Within r2SCAN on r2SCAN+rVV10 geometries, a surface O atom (bonded to Si, and to V of the adsorbate; 0.3 Å below the adsorbate-free surface's top heavy atom) beside the adsorbed product of the step O-VCl3* + H2O → O-VCl2(OH)* + HCl (earlier: VCl4 binds at O-H and loses Cl as HCl) on α-cristobalite SiO2(101) with 4.9 Q³ silanols/nm² (θ = 0.61 nm⁻²) (remark: the product may have lower forms) is found to have a Bader charge on O in the ground state of -1.33 e and an O Bader charge (core-hole state, incl. hole charge) of -0.81 e.
The Cd_In defect in Al3InP4 [P-43m] (alloy with an ordered atomic arrangement) was studied in DFT-r2SCAN, where its N_unpaired (q = 0) equals 1, its N_unpaired (q = -1) equals 0.0 and its on-site magnetic moment of Cd in the 0 charge state, integrated over the PAW sphere equals 0.04 μB.
Within RPBE//rev-vdW-DF2, *SiF3CH3 decomposition to *CH3 + *SiF3 over the Si-terminated (021) facet of ZrSi2 (lattice constants c < a < b) is found to have an Ea,app (from the gas-phase reactant) of 1.93 eV.
Within DD-PBE0 on HSE06 geometries, the (O_i + O_i) complex in o-HfO2 [Pca2_1] (charge +1, spin 1/2, about C1 symmetry, nucleus: Hf with 8 O at 1.99 to 2.28 Å, 2.97 Å from the atom with the most spin) (remark: this charge is never the stable one; the electron may be partly the host's own) is found to have a net spin within the atom's Voronoi cell of 0.001 electrons.
Within r2SCAN on HSE06 geometries, the (Ga_Zr + Ge_Zr) complex in monoclinic O2Zr (charge 0, spin 1/2, about C1 symmetry, nucleus: Zr with 7 O at 2.09 to 2.25 Å, 3.36 Å from the atom with the most spin) (remark: a lower, rearranged state exists) is found to have a CQ(⁹¹Zr) of -23.7 MHz and a net spin within the atom's Voronoi cell of -0.004 electrons.
Within DFT-r2SCAN, a Ga atom (bonded to 4 O; 2.52 Å from the defect) at interstitial H (charge -1; as a hydroxyl; nearest metals Ga at 2.5 Å, In at 2.6 Å, Zn at 2.6 Å, Zn at 3.0 Å and In at 3.1 Å) in amorphous multicomponent oxide with In, Ga and Zn cations in a mole ratio of 3:2:1 (remark: not checked against measurements; a learned potential made the glass; it may ionize in a larger cell; metals trap two of the electrons, and in HSE06 such forms are almost never as stable as charge +1; includes a lasting rearrangement of the glass; without the cell's charged background, about 0.2 eV higher per unit of positive charge; with the core hole its sign may differ) is found to have a Ga 1s BE shift (initial state only) vs. mean Ga BE of the defect-free film of 0.17 eV and an initial-state Ga 1s core-level shift (CLS) from the same atom's binding energy in the pristine structure of -0.17 eV.
Within B3LYP-D4/C-PCM with 12 explicit outer waters, aqueous [Cr(C2H3O2)(OH)(H2O)4]⁺ (octahedral, quartet, ligand bound by 1 carboxyl O; ligand, in any protonation state: acetate) is found to have an average bond distance between Cr and the carboxyl O of the ligand of 1.981 Å, an average Cr–OH bond length of 1.928 Å, a mean Cr–O(aqua) distance of 2.028 Å, a no. of H-bonds donated to outer H₂O of 7 and a no. of H-bonds accepted from outer H₂O of 4.
Within DFT-r2SCAN, V_Si near the interface of SiO2 on polar 4H-SiC surfaces (interface model 4) (1.3 Å deep in 4H-SiC from interface 2, SiO2 on the (000-1) C face, 4-fold C-coordinated site) (remark: one site in one model; the defect moves or rebonds away from this site; includes a wider rearrangement of the stack; its rebonding leaves an atom further out short of a bond; not converged with the cell's size; the same calculation in HSE06 missed its lab check) is found to have a spacing of the (q/q−1) and (q+1/q) charge transition levels, U_eff = ε(q/q−1) − ε(q+1/q), at q = +1 of 1.43 eV and a spacing of the (q/q−1) and (q+1/q) charge transition levels, U_eff = ε(q/q−1) − ε(q+1/q), at q = 0 of -0.33 eV.
Within r2SCAN with semicore states, a Zn atom (bonded to 4 O at 1.95 to 2.04 Å) in amorphous In-Zn oxide (In:Zn = 1:3) (defect-free, quenched sample 5) (remark: such values missed their lab check; a learned potential made the glass) is found to have a C_Q(⁶⁷Zn) of 17.4 MHz.
Within RPBE on rescaled r2SCAN geometries, a free-standing 1.08 nm thick (001) film of Al3Zr [I4/mmm] (D0_23, 7-layer slab, both surfaces Al-terminated, cut 2.14 Å above the underlying Al/Zr layer, T = 300 K, transport along [010]) (remark: not checked against measurements) is found to have a ballistic conductance per unit width of 7.88 G₀/nm, a ballistic conductance normalised to cross-sectional area of 0.561 ×10¹⁵ S/m², a ballistic conductance per area normalized to the bulk value of 1.31 and an electrical conductivity normalized to the bulk value for the same constant relaxation time of 1.19.
Within r2SCAN with half a core hole, an O atom (neighbours Ga at 1.82 Å (which has 5 O), Zn at 1.92 Å (4 O), Zn at 2.03 Å (5 O)) in amorphous multicomponent oxide with In, Ga and Zn cations in a mole ratio of 1:4:1 (undefected host, quenched structure no. 5, broadening width 1 eV, energies corrected to reproduce the experimental peak in ZnO) (remark: not checked against measurements; a learned potential made the glass) is found to have an O K-edge XANES peak height (absolute cross section, peak 1 of 2) of 1.21 Mb and an O K-edge absorption cross section at the 2nd of 2 peaks of 1.05 Mb.
Within transition-state theory on r2SCAN+rVV10, one Xe atom in amorphous SiCN:H dielectric whose H atomic fraction is 21% (represented by Si46N32C26H28) (at one cell's bottleneck, in a ring of 11 Si, 4 C and 7 N atoms, centred 1.66 Å from the nearest atom of the undisturbed glass, closest contact Xe to H 2.37 Å) (remark: not checked against measurements; the glass is a bond-switching model; counted from a lower form of the glass; uncertain by an order of magnitude or more; a real film may be far more permeable) is found to have a log10 permeability coefficient (mol m⁻¹ s⁻¹ Pa⁻¹) for that cell at 25 °C, dilute gas of -81.2, a log10 permeability coefficient (mol m⁻¹ s⁻¹ Pa⁻¹) for that cell at 200 °C, dilute gas of -56.6 and a log10 permeability coefficient (mol m⁻¹ s⁻¹ Pa⁻¹) for that cell at 400 °C, dilute gas of -44.2.
Within r2SCAN with HSE06 band edges, the Er_Hf defect in HfO4Zr [Cmmm] (growth conditions chosen to minimise the dopant's formation energy, chemical potentials of -8.1 eV (Er) and -9.21 eV (Hf) referenced to the elements) (remark: the host itself is unstable; the chemical potentials are unsure; the guest's 4f shell is frozen; not checked against measurements) is found to have a defect formation energy at the valence band maximum (q = +1) of 2.00 eV.
An O atom (bonded to C, and to Si of the surface) of intact adsorbed hexafluoroacetylacetone (enol) on amorphous Si2N2O with 1.7 NH2, 3.4 OH and 3.4 NH per nm² (coverage 0.85 per nm²) was studied in r2SCAN on r2SCAN+rVV10 geometries (remark: one small patch, and a learned potential made the glass; the surface is metastable, as it has a lower form; at best metastable, as a reacted form is lower), where its Bader charge on O in the ground state equals -1.34 e, its O Bader charge (core-hole state, incl. hole charge) equals -0.78 e and its gain in QTAIM electron population of the adsorbate due to the core hole (exaggerates the charge transfer) equals 0.14.
Within DFT-HSE06, Pt on Si's site next to Se on Si's site in diamond cubic Si [Fd-3m] (net spin 1 μB at charge +1 and 2 μB at charge 0) (remark: the spin is unsure; such values missed their lab check) is found to have a Franck–Condon energy EFC in final charge state +1, from the ground-state geometry of initial charge state 0 of 0.13 eV, a dimensionless Huang–Rhys coupling constant S for the defect relaxing in charge state +1 from its charge 0 geometry of 6.2, an effective phonon energy ħΩ in charge state +1, along the +1/0 configuration coordinate of 21 meV, a Franck–Condon energy EFC in final charge state 0, from the ground-state geometry of initial charge state +1 of 0.12 eV, a dimensionless Huang–Rhys coupling constant S for the defect relaxing in charge state 0 from its charge +1 geometry of 6.0 and an effective phonon energy ħΩ in charge state 0, along the +1/0 configuration coordinate of 20 meV.
the reaction SiH3CH3* → CH3* + SiH3* on Ru/Si-terminated CsCl-type RuSi(110) precovered with 13.4 O per nm² (cell cross-section 0.97 nm^2) was studied in optB88-vdW//rev-vdW-DF2 (remark: the same calculation in rev-vdW-DF2 missed its lab check on clean surfaces' barriers; the layer has a lower arrangement that the search missed; the surface itself rearranges; counts from the reactant's rearranged layer; the top may be too high, as its layer is in a higher form than the reactant's; may include a further rebuilding of the surface), where its Ea,app (from the gas-phase reactant) equals 3.50 eV.
Within DFT-PBEsol, Al:ZrO2 in the antipolar Pbca phase, 12.5 cation% Al, with compensating V_O on 3.12% of O sites (in-plane lattice fixed to the polar phase's (001) plane at -2% biaxial strain, most stable orientation of this phase, one Zr28Al4O62 special quasirandom structure) (remark: not checked against measurements; the polar phase is strongly distorted) is found to have an energy relative to the polar orthorhombic Pca2_1 film of 10.5 meV per formula unit.
Within ωB97M-V//ωB97X-D3(BJ), the gas-phase dissociation Ni(OH)(iPr-amd)⁻ → Ni(OH)⁻ + iPr-amd (iPr-amd: N,N'-diisopropylacetamidinato) (remark: not checked against measurements; a ground state's spin is unsure) is found to have a ΔE of dissociation at 0 K of 3.70 eV.
An O atom (neighbours Ga at 1.80 Å (which has 4 O), Ga at 1.91 Å (5 O), In at 2.18 Å (5 O); 1.93 Å from the defect) at an O vacancy (charge +2; the missing O was bonded to 1 In, 2 Ga and 1 Zn; nearest metals Ga at 2.1 Å, In at 2.2 Å, Ga at 2.3 Å, Zn at 2.4 Å and Ga at 3.6 Å) in a-InGaZnO4 cooled at a rate of 270 × 10¹² K/s (spectral broadening 1 eV, measured ZnO peak used as the energy calibration standard) was studied in r2SCAN with a full core hole (remark: such values missed their lab check; a learned potential made the glass), where its O K-edge onset energy (σ = 0.25 Mb) equals 532.45 eV, its centre of gravity of the oxygen K-edge X-ray absorption spectrum over 528–548 eV equals 538.31 eV and its photon energy at the only peak of the oxygen K-edge X-ray absorption spectrum equals 534.3 eV.
a Si vacancy containing 3 H atoms close to the interface between Si4O5N2 and the underlying Si(001) (d_int = 1.0 Å (in Si, from interface #1)) was studied in DFT-HSE06 (remark: one site in one model), where its total spin magnetic moment (q = +1) equals 0.00 μB.
The (F_C + V_C) complex in 4H-CSi [P6_3mc] (C(k) and C(k) sites, total magnetization 1 μ_B (q = +2) and 0 μ_B (q = +1), metastable structure at q = +1) was studied in HSE06 + one-dimensional multiphonon theory (remark: such values missed their lab check badly, and real capture can be far faster), where its hole trapping cross-section at 300 K, direct multiphonon mechanism, trap charge +1 before capture equals 9e-21 cm², its hole trapping cross-section at 150 K, direct multiphonon mechanism, trap charge +1 before capture equals 9.5e-22 cm², its hole trapping cross-section at 450 K, direct multiphonon mechanism, trap charge +1 before capture equals 3.9e-20 cm², its direct multiphonon rate coefficient for hole capture at T = 300 K into the defect with initial charge q = +1 equals 8.2e-14 cm³/s and its activation energy of the hole capture cross section near 300 K for charge state +1 equals 0.09 eV.
Within DFT-r2SCAN, GaAlAs2 (P-4m2) with Si on 3.12% of the Ga sites (3.4×10²⁰ cm⁻³) (ordered alloy, periodic array of neutral dopants, at the undoped r2SCAN lattice, no spin-orbit coupling) (remark: not checked against measurements; the sampled k-points may miss some valleys) is found to have an EF relative to the CB edge of 0.344 eV.
The reaction N(g) → N(surface) on initially bare Rh(111), after adsorbing 16.1 N per nm² (0.75 nm² cell) was studied in RPBE//r2SCAN+rVV10 (remark: r2SCAN+rVV10 missed its lab check; a rebuilt layer, which a real surface needn't reach; r2SCAN+rVV10's magnetism here may be an artefact), where its average reaction energy from zero to this coverage equals -4.14 eV.
Within rev-vdW-DF2, the band of the O-Si stretch of Si bonded to three C and O (one mode per cell) at the reacting site after the step SiMe3(NMe2) → SiMe3* + NMe2* on bare MgO(100) (1.4 nm² cell) (remark: the product may have lower forms) is found to have an average bond length for the stretching mode of 1.718 Å.